When N on O's site in amorphous In-Ga oxide (In:Ga = 1:1) (at an O site originally bonded to Ga at 1.84 Å, Ga at 1.84 Å, In at 2.18 Å) is calculated with r²SCAN (remark: a learned potential made the glass; not checked against measurements, and a related check on crystals missed; a single hole may be bound too weakly; one site in one model; includes a lasting rearrangement of the glass), the effective correlation energy U is 0.25 eV.
We ran HSE06 on interstitial O near the interface of amorphous Al2O3 on amorphous InGaZnO4 (1.5 Å into the amorphous InGaZnO4 from interface 1, bonded to 1 O at charge +2, bonded to 1 Al + 1 Ga at charge -2) (remark: one site in one model; includes a wider rearrangement of the stack; not converged with the cell's size; this method missed its lab check) and found that its effective correlation energy U (charge +1) is 1.05 eV.
When O vacancy in the vicinity of the a-SiO2/a-HfO2 interface (d = 3.1 Å from interface 1 into a-SiO2, local coordination 2 × Si) is calculated with HSE06 (remark: one site in one model; this method missed its lab check), the effective correlation energy U (charge +1) is -0.89 eV, the effective correlation energy U (charge 0) is 2.67 eV and the effective correlation energy U (charge -1) is 0.51 eV.
When an O vacancy near the interface of amorphous Al2O3 on bixbyite In2O3(001) (0.1 Å into the amorphous Al2O3 from interface 1, at a site bonded to 2 Al + 2 In) is calculated with TASK (remark: one site in one model; a nearby site is lower; a lower state of another sort isn't counted; includes a wider rearrangement of the stack; not converged with the cell's size; a lower structure may be missing; the same calculation in HSE06 missed its lab check), the effective correlation energy U (charge +1) is -0.27 eV.
When the N_O defect in a-In-Zn-O (In/Zn = 1/2) (at an O site with original bond lengths of 1.92, 1.99 and 2.08 Å (Zn–O) and 2.10 Å (In–O)) is calculated with DD-PBE0 (remark: a learned potential made the glass; not checked against measurements, and a related check on crystals missed; a single hole may be bound too weakly; one site in one model), the effective correlation energy U is -1.14 eV.
When O vacancy in the vicinity of the a-InGaZnO4/a-SiO2 interface (z = 0.3 Å into a-SiO2 (z = 0 at interface 1), bonding neighbors: 1 In, 1 Si, 1 Zn) is calculated with r²SCAN (remark: one site in one model; a nearby site is lower; a lower state of another sort isn't counted; not converged with the cell's size; the same calculation in HSE06 missed its lab check), the effective correlation energy U (charge +1) is -0.42 eV.
We ran HSE06 on a single O2 molecule in an interstitial position in amorphous 1:5 In-Zn oxide (adjacent to a void, where the charge 0 state is a triplet O2 molecule with one O bound to Zn (2.34 Å) and one bound to no metal) (remark: a learned potential made the glass; not checked against measurements, and a related check on crystals missed; one site in one model; includes a lasting rearrangement of the glass) and found that its effective correlation energy U is 1.53 eV.
We ran HSE06 on the N_O defect in a-In-Ga-O (In/Ga = 1/2) (in place of an O atom that had two Ga neighbors at 1.94 and 1.97 Å and one In neighbor at 2.19 Å) (remark: a learned potential made the glass; not checked against measurements, and a related check on crystals missed; a single hole may be bound too weakly; one site in one model) and found that its effective correlation energy U is 0.40 eV.